formula  space group  case  theory  remark  result
monoclinic SbAsSSe2  C2/m  -  r2SCAN+D3(BJ)  -  maximum phonon frequency at Γ (simulation cell) 252.2 cm^-1
monoclinic CaNbSbO6  Cm  -  r2SCAN+D3(BJ)-ATM  doubtful: it includes the strain energy of another functional's geometry  formation energy from the elements -2.53 eV/atom
tetragonal ordered Ba0.8Ca0.2Te  I4/mmm  -  PET-OMat-S (machine-learned potential)  -  second-order elastic constant C44 11.61 GPa; Hill-averaged Poisson ratio 0.257; speed of sound (longitudinal, polycrystalline) 3.275 km s⁻¹; polycrystalline transverse sound velocity 1.874 km s⁻¹; Debye temperature from elastic wave velocities 177.7 K
TaNiGa  F-43m  +2% biaxial strain in the (001) plane  PBEsol  -  volume per atom 15.6 Å^3/atom
Zr2Nb2CoIrSi4  C222  -  BLYP  doubtful: it includes the strain energy of another functional's geometry  formation energy from the elements -0.34 eV/atom
orthorhombic RuPt5  Cmmm  -  PBEsol+DMFT  -  largest long-lived d-shell local moment in the paramagnetic state 0.459 Bohr magnetons; largest unscreened (instantaneous) d-shell local moment 1.658 Bohr magnetons; quasiparticle mass enhancement 1/Z 1.122
monoclinic LaHgHfP3  P21/m  in the unit cell of LaHgHfAs3  MACE-MPA-0 (machine-learned potential)  -  lowest zone-centre optic mode frequency (negative when imaginary) 20.74 cm^-1
rhombohedral BaNiSn2  R-3m  in the unit cell of BaPdSn2  PBEsol  -  intrinsic resistivity at 300 K 25.1 micro-ohm cm